Calculated properties

We ran r²SCAN+rVV10 on the reaction O-H* + SiMe3(NMe2) → O-SiMe2(NMe2)* + CH4 (first ligand exchange) on α-cristobalite SiO₂(101) terminated by 4.9 non-geminal single silanol groups per nm² (A = 1.63 nm² per surface cell) and found that its Bader charge of the reacting O atom at the transition state is -1.57 e, its Bader charge of the reacting H atom at the transition state is 0.20 e, its Bader charge of the reacting Si atom at the transition state is 2.93 e and its Bader charge of the reacting C atom at the transition state is -0.38 e. When PtBr3 (R-3) is calculated with rev-vdW-DF2, the shortest Br-Pt distance is 2.468 Å. When the W interstitial (Wᵢ) in polar orthorhombic ZrO₂ is calculated with DD-RSH-CAM (remark: this charge state isn't settled), the distance from the W atom to its nearest neighbour, O (charge 0) is 2.09 Å. When Ca₃Ir₄Ge₄ (#217) (geometry optimized at the r²SCAN level) is calculated with HSE06 + Boltzmann transport with a constant mean free path (remark: the same calculation in r2SCAN missed its lab check), the apparent carrier density from the size of the mean Hall coefficient at 295 K is 2.56 ×10²² cm⁻³ and the Hall mobility at 295 K per nm of mean free path is 0.871 cm²/(V s). When the bcc Mo Σ3(111)[11̄0] symmetric tilt grain boundary with interstitial H (boundary area 0.17 nm² per hydrogen atom, laterally clamped tension normal to the boundary at 0 K, bicrystal with 30 sites, least width 4.5 Å, boundary spacing 14 Å, clean bicrystal length as gauge length, tension counted positive) is calculated with RPBE (remark: not fully relaxed), the normal stress (at 17.25% strain) is 20.8 GPa and the normal stress (at 18% strain) is 18.4 GPa. We ran r2SCAN on a Ga atom (neighbours O at 1.85, 1.85 and 1.87 Å; H at 1.61 Å; nearest metal Zn at 2.93 Å; 1.61 Å from the defect) at an O vacancy holding one H (charge -1; as H on metal; the missing O was bonded to 1 Ga and 2 Zn; nearest metals Ga at 1.7 Å, Zn at 1.9 Å, Zn at 2.1 Å, Ga at 3.2 Å and Ga at 3.6 Å) in amorphous InGaZnO4 (remark: not checked against measurements; a learned potential made the glass; it may ionize in a larger cell; metals trap two of the electrons, and in HSE06 such forms are almost never as stable as charge +1; without the cell's charged background, about 0.2 eV higher per unit of positive charge; with the core hole its sign may differ) and found that its initial-state Ga 1s binding-energy shift (relative to its element's mean in the defect-free film) is 0.20 eV and its initial-state Ga 1s binding-energy shift (relative to the same atom without the defect) is 0.53 eV. We ran r²SCAN+rVV10 on O₂/β-Si₃N₄(0001) with 6.0 OH and 6.0 NH per nm² (adsorbed as the whole molecule, 0.67 per square nanometre) (remark: the surface is metastable, as it has a lower form) and found that its shortest nonbonded distance from adsorbate O to surface O is 3.00 Å and its largest change in O-O bond length on adsorption is 0.000 Å. When the reaction Ru(PhEt)(Et-chd) → Ru(PhEt)* + Et-chd* (Ru(PhEt)(Et-chd) = (1-ethyl-1,4-cyclohexadiene)(ethylbenzene)ruthenium) at a full inhibitor layer of aniline (bound by aniline → C6H6N* + ½ H2; 4.5 per nm²), less one molecule per cell, on bare TiN(100) surface (A = 1.78 nm² per cell) is calculated with rev-vdW-DF2//r²SCAN+rVV10 (remark: not checked against measurements; a higher saddle may lie on the way; from a constrained structure, not a true saddle; its electronic state is in doubt), the activation barrier (from the adsorbed state) is 2.72 eV.